DFT-HSE06 gives Y2SnN (space group R-3m) a theoretical band-gap energy of 0.00 eV.
DFT-r2SCAN gives MnGa3 (space group Fmmm) a volume of 15.4 Å³ per atom.
DFT-PBEsol gives selenium substituting for nitrogen in Sc4InGaN2 (space group P-6m2) (1/8 substitution) an energy of substitution of 2.38 eV.
HISS gives the KHSe3(100) surface (space group P-1) (slab thickness = 18.9 Å) an E_vac − E_VBM of 5.58 eV.
DFT-HSE06 predicts that strontium substituting for calcium in CaCu4In (space group F-43m) (1/4 substitution) has a DOS within ~0.4 eV of EF of 0.318 states/eV per atom.
DFT-PBEsol gives neutral antisite aluminum on the germanium sublattice in Zr3CuAl3Ge2 (space group P-62m) (periodic cell with 27 atoms) a DOS within ~0.4 eV of EF of 0.405 states/eV per atom.
DFT (LDA) predicts that neutral fluorine in an interstitial position in HgZn3Te4 (space group Pmm2) (supercell size: 32 atoms, reference: pure elements) has an E_f of -2.18 eV.
DFT-r2SCAN predicts that Ca2Ag3In2 (space group C2/m) has a length of lattice vector a of 11.33 Å, a b-axis length of 4.510 Å, a unit cell dimension c of 7.208 Å, a mass per unit volume of 6.225 g/cc, a mean nearest-neighbor separation of 2.936 Å and an angle between the a and c axes of the conventional cell of 113.5 deg.
DFT-PBEsol predicts that the neutral oxygen vacancy (next to 1 Al and 1 Fe) in Sr2FeAlO6 (space group P4/mmm) (periodic cell with 40 atoms) (remark: doubtful) has a M_tot per cell of 13.73 μB.
DFT-r2SCAN predicts that Ag substituting for Cu in Zr3NiCu2Al3 (space group P31m) (1 in 6) has a length of lattice vector a of 6.554 Å, a unit cell dimension c of 3.995 Å, an avg. dopant–NN distance (9 neighbors) of 2.782 Å and a ΔV_atom/V_atom of 1.542 %.
DFT-HSE06 gives Co4IrPtPd2Si4 (space group I-42m) a theoretical band-gap energy of 0.00 eV.
rev-vdW-DF2 predicts that bromine substituting for nitrogen in 2H-aluminum nitride (1/36 substitution) (remark: doubtful: it includes the strain energy of another functional's geometry) has an energy of substitution of 9.02 eV.
r2SCAN+rVV10 predicts that neutral antisite cobalt on the zinc sublattice in MnRhCoZn (space group F-43m) (periodic cell with 32 atoms) has a DOS within ~0.4 eV of EF of 0.903 states/eV per atom, a spin polarization P close to the Fermi level of -26.27 %, a M_tot per cell of 44.65 μB and a maximum atom-resolved spin moment of 3.697 μB.
rMS-RPBEl predicts that HfZr2 (space group P6/mmm) has a theoretical band-gap energy of 0.00 eV. Experiment gives HfZr2 (phase not stated) a band gap of 0 eV (a metal, no gap).
DFT-r2SCAN predicts that the CaPd4P2(001) surface (space group P42/mnm) (slab thickness = 5.5 Å) has a mean nearest-neighbor separation of 2.452 Å, a geometric slab thickness excluding atomic radii of 3.889 Å and a shortest nearest-neighbor distance of 2.356 Å.
DFT-PBEsol gives the TaPd5Al4(101) surface (space group P4/mmm) (slab thickness = 5.8 Å) a DOS within ~0.2 eV of EF of 0.543 states/eV per atom.
DFT (LDA) gives LaO3 (space group Cmcm) (remark: doubtful: it includes the strain energy of another functional's geometry) a ΔEf of -2.48 eV atom⁻¹.
BEEF-vdW gives gallium substituting for germanium in Y2Rh3Ge (space group R-3m) (1/4 substitution) a DOS within ~0.4 eV of EF of 0.540 states/eV per atom.
N12 predicts that the La2RhAl4Ge2(100) surface (space group I4/mmm) (slab thickness = 6.4 Å) has a DOS within ~0.2 eV of EF of 0.582 states/eV per atom.
vdW-DF gives the Nb2Co2In(100) surface (space group P4/mbm) (slab thickness = 3.5 Å) a magnetization M of 0.60 μB per atom.
DFT-r2SCAN predicts that the (001) surface plane of RbO3 (rubidium ozonide) (space group P21/c) (slab thickness = 7.4 Å) (remark: doubtful: it includes the strain energy of another functional's geometry) has a surface energy σ of 0.14 J m-2.
DFT-r2SCAN predicts that the neutral indium vacancy (4-fold site) in In2AlN2As (space group P3m1) (supercell size: 24 atoms, reference: pure elements) has an E_f of 5.46 eV.
r2SCAN+SOC predicts that Sc3GeS2 (space group P-3m1) has a DOS within ~0.2 eV of EF of 0.350 states/eV per atom.
DFT (LDA) gives V2Ti2O7 (space group P-1) a maximum atom-resolved spin moment of 1.999 μB.